Task: estimate the r2SCAN result for RhScSi (space group No. 62).
Answer: magnetic moment per atom 0.00 μB/atom